Calculated properties

compound & space group & system & method & remark & result \\
\hline
tetragonal Mg3Hf2Ru & P4/mmm, no. 123 & - & HSE12+SOC & - & density of states within about 0.2 eV of the Fermi energy 0.710 states/eV per atom \\
tetragonal SrGaP & P4/nmm, no. 129 & - & LDA (VWN) & - & density of states within about 0.2 eV of the Fermi energy 0.210 states/eV per atom \\
rhombohedral BaLiCuSi & R3m, no. 160 & - & vdW-DF & - & density of states within about 0.2 eV of the Fermi energy 0.352 states/eV per atom; Fermi velocity averaged over the Fermi surface 4.786 10⁵ m/s \\
cubic YTiPtPd & F-43m, no. 216 & using the YScPtPd cell parameters & optB86b-vdW & - & density of states within about 0.2 eV of the Fermi energy 1.238 states/eV per atom; Fermi velocity averaged over the Fermi surface 2.914 10⁵ m/s \\
rhombohedral ZrSn2Se6 & R-3, no. 148 & - & vdW-DF-cx & - & density of states within about 0.2 eV of the Fermi energy 0.332 states/eV per atom \\
beta-ditantalum hydride & - & - & vdW-DF-cx & - & density of states within about 0.2 eV of the Fermi energy 0.505 states/eV per atom; Fermi velocity averaged over the Fermi surface 5.382 10⁵ m/s; Drude ħω_p (rms average over x, y and z) 6.057 eV; ρ × λ (directional average) 8.731 10⁻¹⁶ Ω m² \\
GaSnSe3 & P-31m & -0.75% biaxial strain in the (0001) plane & PBEsol+D3 & - & density of states within about 0.2 eV of the Fermi energy 0.072 states/eV per atom \\
cubic NbNiCo4 & F-43m, no. 216 & - & r²SCAN+rVV10 & - & density of states within about 0.2 eV of the Fermi energy 1.155 states/eV per atom; spin polarization near E_F -58.35 %; largest local spin magnetic moment μ_spin 1.760 μB \\
tetragonal BaAuGa3 & I4mm, no. 107 & - & DFT-r2SCAN & - & density of states within about 0.2 eV of the Fermi energy 0.395 states/eV per atom; Drude ħω_p (rms average over x, y and z) 5.402 eV; intraband plasma frequency ω_p (E ∥ ab) 5.820 eV; Drude plasma frequency for light polarized along c 4.451 eV; ρ × λ (directional average) 13.76 10⁻¹⁶ Ω m²; basal-plane ρλ 11.56 10⁻¹⁶ Ω m² \\
tetragonal TbRu2B2 & I4/mmm, no. 139 & - & HSEsol & - & density of states within about 0.2 eV of the Fermi energy 0.245 states/eV per atom; spin polarization near E_F 9.74 %; largest local spin magnetic moment μ_spin 6.049 μB \\
Sc3Au & Pm-3n & - & DFT-r2SCAN & - & density of states within about 0.2 eV of the Fermi energy 1.016 states/eV per atom \\
orthorhombic Ca2CuS3 & Immm, no. 71 & - & DFT-HSE06 & - & density of states within about 0.2 eV of the Fermi energy 0.090 states/eV per atom \\
HfZrCoNi & Amm2 & -1% biaxial strain in the (001) plane & AM05 & - & density of states within about 0.2 eV of the Fermi energy 0.789 states/eV per atom; Fermi velocity averaged over the Fermi surface 3.018 10⁵ m/s \\
orthorhombic CoNiB2 & Amm2, no. 38 & under 8 GPa pressure & DFT-HSE06 & - & density of states within about 0.2 eV of the Fermi energy 0.312 states/eV per atom; Fermi velocity averaged over the Fermi surface 5.251 10⁵ m/s \\
FeIr7 & Fm-3m & at 15 GPa & AM05 & not the ground state & density of states within about 0.2 eV of the Fermi energy 1.071 states/eV per atom; spin polarization near E_F 7.07 %; largest local spin magnetic moment μ_spin 1.059 μB \\
cubic Y6Al2C & Fm-3m, no. 225 & - & DFT-PBEsol & - & density of states within about 0.2 eV of the Fermi energy 0.656 states/eV per atom; G_VRH 45.39 GPa; E_Hill 109.8 GPa; second-order elastic constant C11 116.0 GPa; second-order elastic constant C12 36.33 GPa; second-order elastic constant C44 49.52 GPa \\
orthorhombic NiAsTe & Pmn2_1, no. 31 & - & HISS & - & density of states within about 0.2 eV of the Fermi energy 0.397 states/eV per atom \\
TiTa4Mo & C2/m & -0.75% uniaxial strain along [100] & DFT-HSE06 & - & density of states within about 0.2 eV of the Fermi energy 0.908 states/eV per atom; strain energy per atom 0.638 meV/atom; σ (uniaxial, tension positive) -1.560 GPa \\
cubic MgNiCuZn & F-43m, no. 216 & under 5 GPa pressure & TM & - & density of states within about 0.2 eV of the Fermi energy 0.403 states/eV per atom; Fermi velocity averaged over the Fermi surface 7.961 10⁵ m/s \\
tetragonal VRh2Ni & P4/mmm, no. 123 & - & LDA+SOC & - & density of states within about 0.2 eV of the Fermi energy 1.008 states/eV per atom \\
monoclinic Y3LuCo4 & Cm, no. 8 & under 7.5 GPa pressure & DFT-HSE06 & doubtful: it relaxed to a cell whose proportions differ from the given one's by over 8% & density of states within about 0.2 eV of the Fermi energy 0.386 states/eV per atom \\
trigonal AgIr2Sn2 & P-3m1, no. 164 & - & DFT-HSE06 & - & density of states within about 0.2 eV of the Fermi energy 0.420 states/eV per atom \\
YB6 & Pm-3m & - & DFT (LDA) & - & density of states within about 0.2 eV of the Fermi energy 0.118 states/eV per atom \\
ScPdAg & I4mm & on the lattice of ScAuAg & DFT-HSE06 & - & density of states within about 0.2 eV of the Fermi energy 0.501 states/eV per atom; Fermi velocity averaged over the Fermi surface 5.253 10⁵ m/s \\